{"formula": "[Pd(OH)(H2O)3]⁺ cation in water", "case": "four-coordinate square planar, total spin 0", "xc": "ωB97M-V/SMD//B3LYP-D4 with no outer waters", "WBI of the Pd–O(hydroxide) bond": 0.58, "lowest Pd–O(H2O) WBI": 0.23, "largest Wiberg index between palladium and any aqua ligand": 0.29}